- Sr₃CoNbN₄ (Pnna, orthorhombic): r²SCAN density 5.07 g/cm^3, decomposition energy (negative if stable) 133 meV atom⁻¹, crystal binding energy relative to isolated atoms 4.89 eV atom⁻¹
- InZr₃N₅ (Pbam, orthorhombic): r²SCAN density 6.77 g/cm^3, decomposition energy (negative if stable) 121 meV atom⁻¹, crystal binding energy relative to isolated atoms 6.13 eV atom⁻¹
- LaCo₂As₃ (I4/mmm, tetragonal): r2SCAN+rVV10 density 6.88 g/cm^3, decomposition energy (negative if stable) 173 meV atom⁻¹, crystal binding energy relative to isolated atoms 4.49 eV atom⁻¹, density of states at the Fermi level 0.62 per eV per atom
- TiNb3Se6 (P6322): r2SCAN+rVV10 density 6.51 g/cm^3, decomposition energy (negative if stable) -20 meV atom⁻¹, crystal binding energy relative to isolated atoms 5.32 eV atom⁻¹, density of states at the Fermi level 0.06 per eV per atom
- MnSc₂HfSe₆ (C2/m, monoclinic): r2SCAN+rVV10 density 5.61 g/cm^3, decomposition energy (negative if stable) 23 meV atom⁻¹, crystal binding energy relative to isolated atoms 5.09 eV atom⁻¹
- Mn3Zn2Ge5 (Cmcm): r²SCAN density 6.27 g/cm^3, decomposition energy (negative if stable) 84 meV atom⁻¹, crystal binding energy relative to isolated atoms 3.22 eV atom⁻¹, density of states at the Fermi level 0.38 per eV per atom
- ZnZrN₂ (I4₁/amd, tetragonal): r²SCAN density 6.61 g/cm^3, decomposition energy (negative if stable) 77 meV atom⁻¹, crystal binding energy relative to isolated atoms 5.23 eV atom⁻¹
- Cu3VO4 (I-42m): r2SCAN+U+rVV10 density 5.47 g/cm^3, decomposition energy (negative if stable) 13 meV atom⁻¹
- Co₂ZnGe (P6̄m2, hexagonal): r²SCAN density 8.60 g/cm^3, decomposition energy (negative if stable) 202 meV atom⁻¹, crystal binding energy relative to isolated atoms 3.58 eV atom⁻¹, density of states at the Fermi level 0.49 per eV per atom
- LaBi₃O₆ (P2₁, monoclinic): r2SCAN+rVV10 density 8.63 g/cm^3, decomposition energy (negative if stable) 55 meV atom⁻¹, crystal binding energy relative to isolated atoms 4.82 eV atom⁻¹
- Sn₂WO₄ (Pbam, orthorhombic): r2SCAN+rVV10 density 7.56 g/cm^3, decomposition energy (negative if stable) 84 meV atom⁻¹, crystal binding energy relative to isolated atoms 5.51 eV atom⁻¹
- KSrHfNbO6 (F-43m): r²SCAN density 6.13 g/cm^3, decomposition energy (negative if stable) 2 meV atom⁻¹, crystal binding energy relative to isolated atoms 6.46 eV atom⁻¹
- Cu4V3O8 (R3): r2SCAN+U density 5.22 g/cm^3, decomposition energy (negative if stable) 58 meV atom⁻¹
- MgVO2 (R-3m): r²SCAN density 4.67 g/cm^3, decomposition energy (negative if stable) 17 meV atom⁻¹, crystal binding energy relative to isolated atoms 5.62 eV atom⁻¹
- Ca₃RuO₆ (R3̄, rhombohedral): r²SCAN density 3.86 g/cm^3, decomposition energy (negative if stable) 10 meV atom⁻¹, crystal binding energy relative to isolated atoms 5.37 eV atom⁻¹, density of states at the Fermi level 0.48 per eV per atom
- Mg₃Rh₂Sb₄ (P3̄m1, trigonal): r2SCAN+rVV10 density 6.33 g/cm^3, decomposition energy (negative if stable) 90 meV atom⁻¹, crystal binding energy relative to isolated atoms 3.59 eV atom⁻¹, density of states at the Fermi level 0.42 per eV per atom
- Hf₂V₅Ni₃ (P4/mmm, tetragonal): r²SCAN density 9.25 g/cm^3, decomposition energy (negative if stable) 95 meV atom⁻¹, crystal binding energy relative to isolated atoms 5.18 eV atom⁻¹, density of states at the Fermi level 0.96 per eV per atom
- Mg₃TiSe₅ (P2₁/m, monoclinic): r2SCAN+rVV10 density 4.47 g/cm^3, decomposition energy (negative if stable) 27 meV atom⁻¹, crystal binding energy relative to isolated atoms 4.04 eV atom⁻¹
- MnCuAl (Imma): r²SCAN density 5.81 g/cm^3, decomposition energy (negative if stable) 37 meV atom⁻¹, crystal binding energy relative to isolated atoms 3.79 eV atom⁻¹, density of states at the Fermi level 0.30 per eV per atom
- PmScSiO₅ (P1̄, triclinic): r²SCAN density 4.95 g/cm^3, decomposition energy (negative if stable) 96 meV atom⁻¹
- Ti₂GeO₆ (P4₂/mnm, tetragonal): r2SCAN+rVV10 density 4.88 g/cm^3, crystal binding energy relative to isolated atoms 6.30 eV atom⁻¹
- CaCoCH (P4₂/mmc, tetragonal): r²SCAN density 4.00 g/cm^3, decomposition energy (negative if stable) 330 meV atom⁻¹, crystal binding energy relative to isolated atoms 4.20 eV atom⁻¹, density of states at the Fermi level 0.37 per eV per atom
- ScCrTaO₇ (C2, monoclinic): r2SCAN+rVV10 density 4.76 g/cm^3, crystal binding energy relative to isolated atoms 6.32 eV atom⁻¹
- Y3NiHfN5 (Cm): r²SCAN density 7.53 g/cm^3, decomposition energy (negative if stable) 1 meV atom⁻¹, crystal binding energy relative to isolated atoms 6.35 eV atom⁻¹
- Ge₂S₄F (P2, monoclinic): r2SCAN+rVV10 density 3.11 g/cm^3, decomposition energy (negative if stable) 20 meV atom⁻¹, crystal binding energy relative to isolated atoms 3.79 eV atom⁻¹
- GaTiO₃ (C2/m, monoclinic): r2SCAN+U density 4.88 g/cm^3, decomposition energy (negative if stable) 47 meV atom⁻¹
- Cr5Ge (R-3m): r²SCAN density 6.20 g/cm^3, decomposition energy (negative if stable) 59 meV atom⁻¹, crystal binding energy relative to isolated atoms 3.50 eV atom⁻¹, density of states at the Fermi level 0.11 per eV per atom
- ScAl₂N₃ (Amm2, orthorhombic): r²SCAN density 3.61 g/cm^3, decomposition energy (negative if stable) 45 meV atom⁻¹, crystal binding energy relative to isolated atoms 6.03 eV atom⁻¹
- CoIr (P4/mmm): r²SCAN density 16.51 g/cm^3, decomposition energy (negative if stable) 67 meV atom⁻¹, crystal binding energy relative to isolated atoms 5.86 eV atom⁻¹, density of states at the Fermi level 0.96 per eV per atom
- K₂ZnP (R3̄m, rhombohedral): r²SCAN density 1.93 g/cm^3, decomposition energy (negative if stable) 106 meV atom⁻¹, crystal binding energy relative to isolated atoms 2.01 eV atom⁻¹
- ErNi₂ScO₅ (Cmcm, orthorhombic): r2SCAN+U density 7.07 g/cm^3, decomposition energy (negative if stable) 64 meV atom⁻¹
- ZnO (I4̄3m, cubic): r²SCAN density 4.55 g/cm^3, decomposition energy (negative if stable) 153 meV atom⁻¹, crystal binding energy relative to isolated atoms 3.61 eV atom⁻¹ [measured: ZnO (P63mc): density 5.61 g/cm³ (theoretical density); ZnO (hexagonal, P63mc): cohesive energy 3.7563 eV per atom (0 K)]